Computed values

| formula | symmetry | system | method | theoretical band gap [eV] |
|---|---|---|---|---|
| Pb5SSe2Te2 | Immm | (100) surface, 8.8 Å film | DFT-PBEsol | 0.53 |